DFT results

At the DFT (PBEsol) level, Rb2AgSb (space group Cmcm) shows an a of 10.91 Å, a lattice parameter b of 8.328 Å and a length of lattice vector c of 6.444 Å.
According to PBE+D4, InAlCTe (space group R3m) (remark: doubtful: it includes the strain energy of another functional's geometry) has an E_f of 0.33 eV per atom.
At the DFT (PBEsol) level, a neutral Al vacancy in In2AlSb3 (space group P3m1) (24-atom cell, from the pure elements) (remark: doubtful) shows an E_form of 2.00 eV.
At the DFT (PBEsol) level, YCoNi₄ (space group Cmmm) shows a density of electronic states g(E) within roughly 0.4 eV on either side of the Fermi level of 1.124 states/eV per atom, a spin polarization near E_F of -49.96 %, a maximum local spin moment of 1.492 μB and an energy of mixing ΔE_mix (reference states: YNi₅ and YCo₅, both in space group P6/mmm) of 10.16 meV per atom.
At the DFT (PBE) level, the (001) surface of Fe3Ni4 (space group C2/m) (5.8 Å film) shows a γ_surf of 2.11 J/m2.
At the HSEsol level, a (112̄0) slab of MgZn₄S₅ (space group R3m) (3.9 Å film) shows an ionization potential of 7.00 eV.
At the DFT (PBE) level, TlIn (space group R-3m) shows an E_f of 0.02 eV per atom.
At the MACE-MPA-0 (machine-learned potential) level, a (112̄0) slab of InScZnO₄ (space group R3m) (3.4 Å film) shows a γ_surf of 0.78 J/m2.
At the DFT (PBEsol) level, a (110) slab of rubidium bromide (space group Pm3̄m) (22.4 Å film) (remark: doubtful: it includes the strain energy of another functional's geometry) shows a γ_surf of 0.16 J/m2.
At the HSE06@PBE level, a two-dimensional (2D) nanosheet of α-molybdenum trichloride (space group C2/m) (1 layer) shows a maximum local spin moment of 0.779 μB.
At the HSE06 hybrid DFT level, a (112̄0) slab of SrAlSnH (space group P3m1) (6.7 Å film) shows a calculated E_g (direct) of 0.867 eV.
According to MACE-MPA-0 (machine-learned potential), YNbO4 (space group P2/c) has an E_f of -3.27 eV per atom.
According to DFT (PBEsol), N_O (site 3 of 4) in LiTi₂O₄ (space group Imm2) (1 in 20) has an energy of substitution of 2.63 eV.
At the rev-vdW-DF2 level, SnPtSSe3 (space group C2/m) shows a reciprocal of the direction-averaged inverse hole effective mass of 0.299 m_e, a shear modulus (VRH average) of 23.94 GPa, a Hill-averaged Young's modulus of 59.66 GPa and a Poisson's ratio ν_H in the Hill approximation of 0.246.
At the r2SCAN meta-GGA level, YLuSiGeO₇ (space group P1) shows an E_f of -3.19 eV per atom.
According to PET-OMat-S+D3(BJ) (machine-learned potential), a two-dimensional (2D) nanosheet of BiVC₂ (space group P6₃mc) (3 layers) has a cleavage energy E_cl of 0.69 J/m2.
At the DFT (PBE) level, a (001) slab of HfSnSe₄ (space group I4₁/a) (13.7 Å film) shows a γ_surf of 0.32 J/m2.
According to DFT (PBE), V_Sc⁰ in ScTaFeCo (space group P4mm) (32-atom cell) has a mean outward NN displacement Δr around the defect of -0.019 Å and a displacement d_max of the most displaced host atom of 0.194 Å.
According to r2SCAN meta-GGA, the (010) surface of RbCuBr3 (space group Pbcn) (12.2 Å film) (remark: not the ground state) has a CBM depth below vacuum of 4.79 eV.
At the PBE+D3(BJ) level, Se3S5 (space group Cm) shows a density of 3.837 g/cm3, an average nearest-neighbor distance of 2.199 Å, an a of 8.357 Å, a lattice parameter b of 5.120 Å, a length of lattice vector c of 8.035 Å and a lattice angle β of the conventional cell of 90.15 degrees.
According to rev-vdW-DF2, V_Ta⁰ in TaMoC₂ (space group P6̄m2) (36-atom cell) has a density of electronic states g(E) within roughly 0.4 eV on either side of the Fermi level of 0.466 states/eV per atom.
According to PBE+D3(BJ), a two-dimensional (2D) nanosheet of As₄P₃I₃ (space group Cm) (2 layers) has a density of electronic states g(E) within roughly 0.2 eV on either side of the Fermi level of 0.344 states/eV per atom.
At the r2SCAN meta-GGA level, a (010) slab of YNiC₂ (space group Amm2) (6.7 Å film) shows a γ_surf of 2.31 J/m2.
At the DFT (PBE) level, a (001) slab of KSbSe₂ (space group P2/c) (18.8 Å film) shows a CBM depth below vacuum of 3.82 eV.